PBEsol on HSE06 geometries predicts that C on O's site next to interstitial Cu in α-quartz SiO2 in P3221 (charge 0, spin 1/2, about C1 symmetry) has a net unpaired spin on all carbon atoms combined of 0.64 electrons, a net unpaired spin on all copper atoms combined of 0.17 electrons, a net unpaired spin on all oxygen atoms combined of 0.13 electrons and a net unpaired spin on all silicon atoms combined of 0.06 electrons.

harmonic transition-state theory on optB88-vdW//rev-vdW-DF2 gives dissociation of adsorbed cyclo[CCCH(O)CHCH] into cyclo[CCCCH(O)CH]* and H* on Ru(10-15) (remark: the same calculation in rev-vdW-DF2 missed its lab check on barriers) a log₁₀ of the forward rate constant kf (s⁻¹) at 200 °C of 5.7, a log₁₀ of the forward rate constant kf (s⁻¹) at 300 °C of 7.1, a log₁₀ of the forward rate constant kf (s⁻¹) at 400 °C of 8.0 and a log10 of the reverse rate coefficient in s⁻¹ per surface site at 300 °C, for unit coverages of the reacting species of 6.9.

LDA gives wurtzite Al0.75Sc0.25N with substitutional Zn on 18.8% of cations, charge-compensated by N vacancies on 6.25% of the N sublattice (relaxed lattice parameters and positions (zero stress), one Al27Sc12Zn9N45 SQS, no configurational averaging) a longitudinal bulk acoustic wave velocity along the c axis, open circuit of 7.59 km/s.

r2SCAN+rVV10 gives a free-standing (001) film of 6 cation layers cut from non-polar orthorhombic (Pbcn) HfO2 (indexed on a 4.9 × 5.7 × 5.2 Å cell, bare) (remark: not checked against measurements) an ECN of cation layer 1 from each surface, averaged over the two sides of 4.6, an ECN of cation layer 2 from each surface, averaged over the two sides of 5.9 and an ECN of cation layer 3 from each surface, averaged over the two sides of 5.9.

HISS predicts that an O vacancy with added NH near the interface of amorphous HfO2 on amorphous InGa3Zn2O8 (0.2 Å into the amorphous HfO2 from interface 1) (remark: one site in one model; includes a wider rearrangement of the stack; a lower structure may be missing; the passivant doesn't stay bonded at the defect; not checked against measurements) has an Eb (positive if bound) relative to an isolated NH radical at fixed charge +2 of 1.80 eV, an energy gain upon attaching a gas-phase NH radical (EF − E_VBM = 0 in amorphous InGa3Zn2O8) of 8.44 eV and a binding energy with respect to the gas-phase NH radical (positive when bound) for a Fermi level in the middle of the amorphous InGa3Zn2O8 band gap of 4.63 eV.

PBE0-D3(BJ)//ωB97X-D3(BJ) predicts that RuCl2⁻ formation by electron attachment to gas-phase RuFCl2 with loss of a neutral fluorine atom (remark: not checked against measurements) has a reaction threshold energy from thermochemistry at 0 K of 0.79 eV.

optB88-vdW//rev-vdW-DF2 predicts that I_ad on the Si-terminated (112) facet of tetragonal MoSi2 (remark: the same calculation in rev-vdW-DF2 missed its lab check) has an E_ads (negative if bound) of -2.73 eV and a formation energy (reference species: HI(g), H2(g)) of -1.65 eV.

ωB97M-V/SMD//B3LYP-D4 with 12 explicit outer waters and a learned potential's vibrations gives the aqueous conversion of [Si(C2H3O2)2(OH)2(H2O)] (trigonal bipyramidal, singlet, ligand bound by 2 carboxyl O) to [Si(C2H3O2)2(OH)2] (tetrahedral, singlet, ligand bound by 2 carboxyl O) (balanced by liquid water; ligand, in any protonation state: acetate) (remark: not checked against measurements; unsure by about 10 kJ/mol) a change in standard Gibbs free energy at 25 °C of 2.0 kJ mol⁻¹.

harmonic transition-state theory on RPBE//rev-vdW-DF2 predicts that SiI2(CH3)2* → SiI(CH3)2* + I* on Cu(111) (remark: the reactant is unbound in this method, so this means little) has a log₁₀ of the forward rate constant kf (s⁻¹) at 200 °C of 5.9, a log₁₀ of the forward rate constant kf (s⁻¹) at 300 °C of 7.1 and a log₁₀ of the forward rate constant kf (s⁻¹) at 400 °C of 8.0.

LAK ΔSCF on r2SCAN geometries predicts that a Ti atom (bonded to 1 O at 1.95 Å, 4 N at 2.04 to 2.26 Å and 1 C at 2.08 Å; bonded to the added C; in the electrode's outer plane) at C on N's site (in the electrode's outer plane) in a stack of metal-insulator-metal stack of monoclinic (010) HfO2 with (001) TiN electrodes and an additional oxygen dose of 3.7 × 10¹⁴ atoms/cm² (remark: atoms' shifts narrowly missed their lab check; one small model of the interface) has a XPS binding-energy shift of Ti 2p from the same atom's defect-free value of -0.09 eV.

transition-state theory on RPBE//r2SCAN+rVV10 predicts that the reaction H* + H* → H2(g) (recombinative desorption) at the two atoms of one dimer (Si-H and Si-H) on hydrogen-covered silicon (001)-2×1 surface with its in-plane lattice parameter changed by +3.0% (surface supercell of 2.51 nm²) (remark: r2SCAN+rVV10 missed its lab check on barriers) has a log10(k/s⁻¹) at 400 °C of -4.9, a log10(k/s⁻¹) at 600 °C of -0.7, a log10(k/s⁻¹) at 800 °C of 1.9 and a log10(k/s⁻¹) at 1000 °C of 3.8.

r2SCAN gives an O atom (bonded to 1 Ga and 3 Zn; 3.15 Å from the defect) at an O vacancy holding one H (charge -1; as H on metal; the missing O was bonded to 1 In, 1 Ga and 1 Zn; nearest metals Ga at 1.9 Å, Zn at 1.9 Å, In at 2.2 Å, In at 3.5 Å and Ga at 3.5 Å) in a-InGaZnO (In:Ga:Zn = 2:1:2) (remark: not checked against measurements; a learned potential made the glass; it may ionize in a larger cell; metals trap two of the electrons, and in HSE06 such forms are almost never as stable as charge +1; without the cell's charged background, about 0.2 eV higher per unit of positive charge; with the core hole its sign may differ) an initial-state ΔBE(O 1s) vs. the O mean in the defect-free film of 0.07 eV and a defect-induced initial-state shift in the O 1s binding energy of the same atom of 0.01 eV.

r2SCAN+rVV10 predicts that the reaction NH2* + tBuCOOH → O2CtBu* + NH3 (tBuCOOH = pivalic acid) on amorphous Si3N4 with 4.3 NH2 and 4.3 NH per 100 Å² of surface (supercell area of 1.16 nm²) (remark: its edge-sharing tetrahedra may be unusually reactive; one patch of a glass that a learned potential made; the slab has a lower form) has a length of the new Si-O bond in the product of 1.69 Å.

r2SCAN-D4//PBE0-D3(BJ) gives the gas-phase reaction CoCp(CO)(PEt3) → CoCp(CO) + PEt3 (remark: this method missed its lab check) a DH_298 (bond dissociation enthalpy) of 185.2 kJ mol⁻¹.

PBE0-D3(BJ)/SMD//B3LYP-D4 gives the aqueous cleavage of the Hf-O bond of Hf(OH)3-OZr(OH)3 (a cluster model of doped or mixed HfO2) by HF with H3O⁺ (3 further explicit waters, etchant at 1 mol/L, its parts already together, an alternative to the lowest path found, a path on which the metal first binds the new group) (remark: this method missed its lab check; the metal has fewer neighbors than in many solids, so may react far more easily than its film; the metal may hold too few waters; ωB97M-V's barriers on metals are below measured ones; forms with a further bridge, which can be much lower, were left out) a Gibbs energy of activation at 25 °C taken as the largest increase from the reactants or any preceding minimum of 68.9 kJ mol⁻¹.

r2SCAN predicts that a complex of one oxygen vacancy and one added hydrogen atom near the boundary between an amorphous Al2O3 film and bixbyite-phase In2O3(001) (depth in a-Al2O3 = 0.1 Å, relative to interface 1) (remark: one site in one model; includes a wider rearrangement of the stack; the passivant doesn't stay bonded at the defect; not checked against measurements) has a dissociation energy for release of a free H atom, defect charge q = +1 in both initial and final states of 3.12 eV.

ωB97M-V//ωB97X-D3(BJ) gives the gas-phase dissociative electron attachment e⁻ + GeH3Br → GeH3 + Br⁻ (remark: not checked against measurements) a reaction threshold energy from thermochemistry at 0 K of 0.19 eV.

PBE0-D3(BJ)//ωB97X-D3(BJ) gives gaseous HfOI (name: iodooxohafnium) (remark: not checked against measurements) an ionization energy without geometry relaxation of 7.56 eV, an AIE of 7.48 eV and an adiabatic EA of 1.85 eV.

r2SCAN gives rock salt Al0.83Sc0.17N with Ga on 16.7% of the cation sites (stress-free, one quasi-random Al32Sc8Ga8N48 cell) (remark: the same calculation in r2SCAN+rVV10 missed its lab check) an energy relative to the wurtzite phase of 347.9 meV per formula unit.

HSE06 on r2SCAN geometries gives an In atom (bonded to 6 O at 2.07 to 2.62 Å) in a-InGaZnO4 obtained at a quenching rate of 270 K ps⁻¹ (pristine, quenched model 4) (remark: such values missed their lab check, which had only other elements; a learned potential made the glass) a ¹¹⁵In quadrupole coupling C_Q (eQV_zz/h) of 304 MHz.

rev-vdW-DF2 with spin-orbit coupling predicts that a 5-layer stack of BN in Ab Ca Ab Ba Ac stacking (bottom-up stacking notation, uppercase anions) (remark: not checked against measurements) has a VBM relative to the vacuum level above (at 0.98 of the way from Γ to K) of -5.809 eV, a layer-resolved VBM weight (layer 1, numbered bottom to top) of 5 %, a layer-resolved VBM weight (layer 2, numbered bottom to top) of 93 %, a layer-resolved VBM weight (layer 3, numbered bottom to top) of 2 %, a layer-resolved VBM weight (layer 4, numbered bottom to top) of 0.00 % and a layer-resolved VBM weight (layer 5, numbered bottom to top) of 0.00 %.

HISS predicts that interstitial H near the interface of SiO2 on Si(110) (0.0 Å into the Si from interface 2, bonded to 1 O at charge +1, bonded to 1 Si at charge -1, Fermi level at the VBM of Si, against H2 molecules) (remark: one site in one model; its depth differs with its charge; not checked against measurements) has an E_f (q = +1) of 0.16 eV.

PBE0-D3(BJ)//ωB97X-D3(BJ) predicts that the gas-phase electron-impact dissociative ionization e + SiBr2I2 → SiBr2I⁺ + I + 2e (remark: not checked against measurements) has a reaction threshold energy from thermochemistry at 0 K of 10.41 eV.

LAK on r2SCAN geometries predicts that a Zn atom (bonded to 5 O; 3.44 Å from the defect) at an O vacancy holding one H (charge +1; as H on metal; the missing O was bonded to 1 In and 3 Zn; nearest metals In at 1.9 Å, Zn at 2.0 Å, Zn at 2.0 Å, Zn at 2.3 Å and Zn at 3.4 Å) in indium zinc oxide (amorphous, 1 In per 3 Zn) (remark: such values missed their lab check; a learned potential made the glass; includes a lasting rearrangement of the glass) has an electric quadrupole interaction constant C_Q(⁶⁷Zn) of -14.6 MHz.

rev-vdW-DF2 gives orthorhombic Ni2Si an enthalpy of formation of -0.5 eV per atom. In experiments on it, the formation enthalpy is -34.1 kcal/mol (orthorhombic, 298 K).

HSE06 predicts that oxygen-vacancy–nitrogen complex near the interface of an amorphous Al2O3 film on amorphous InGaZn4O7 (depth in a-InGaZn4O7 = 6.4 Å, relative to interface 1) (remark: one site in one model; this method missed its lab check) has an isotropic hyperfine coupling constant A_iso of the 14N nucleus with the most spin density, charge state +3 of 21.8 MHz.

PBEsol + Boltzmann transport with a constant relaxation time predicts that ZrIn2 in I4_1/amd (r2SCAN lattice parameters and atomic positions) (remark: the same calculation in r2SCAN missed its lab check on Hall coefficients for a constant mean free path; a component's sign depends on the scattering that is assumed) has an ordinary Hall coefficient for B ∥ a and ωcτ ≪ 1 at 295 K (RH < 0 for electrons) of 2.31 ×10⁻¹⁰ m³/C, a low-field ordinary Hall coeff. (295 K, B ∥ c, n-type negative) of -1.37 ×10⁻¹⁰ m³/C and a direction-averaged ordinary low-field Hall coefficient RH at 295 K (negative for electrons) of 1.08 ×10⁻¹⁰ m³/C.

r2SCAN predicts that MgO in Fm-3m (in shear on (001) along [110], other stresses relaxed) has a length of the most stretched Mg–O bond at 17.5% shear strain of 2.188 Å, a length of the most stretched Mg–O bond at 21% shear strain of 2.234 Å, a length of the most stretched Mg–O bond at 24.5% shear strain of 2.295 Å, a length of the most stretched Mg–O bond at 26.2% shear strain of 2.331 Å and a length of the most stretched Mg–O bond at 28% shear strain of 2.374 Å.

PBEsol (partly with r2SCAN force constants) + T-matrix and Boltzmann transport gives N_i in zinc-blende BP (q = +1, without phonon-carrier scattering) (remark: the same calculation in r2SCAN missed its lab check on dopants that give free carriers; from a small supercell, whose images affect the defect strongly) a 300 K lattice thermal conductivity at a defect density of 1E17 cm-3 of 492 W/(m K), a phonon thermal conductivity at room temperature and a defect density of 1 × 10¹⁸ cm⁻³ of 468 W/(m K), a lattice thermal conductivity (LTC) with 1 × 10^19 defects/cm^3 at room temperature of 354 W/(m K), a 300 K lattice thermal conductivity at a defect density of 1E20 cm-3 of 175 W/(m K) and a κL at room temperature with 1 × 10²¹ defects/cm³ of 62.5 W/(m K).

TASK on r2SCAN geometries predicts that the 3C polytype of SiC (F-43m) with bismuth substituting for 3.12% of the carbon at a dopant density of 1.5×10²¹ cm⁻³ (periodic neutral impurities, r2SCAN lattice of the undoped host, spin-orbit coupling neglected) (remark: not checked against measurements) has a free-electron-to-donor ratio n/ND of 1.

rev-vdW-DF2 predicts that AlCl2 adsorbed on Al/Co-terminated CoAl(110) (remark: this method missed its lab check) has an E_form (ref. Al(s), HCl(g), H2(g)) of -3.81 eV.

rev-vdW-DF2 gives loss of a C atom from CNH* to the Mo(110) surface, leaving NH* + C* (remark: this method missed its lab check) an ETS − EIS, with the adsorbed reactant as initial state of 0.97 eV.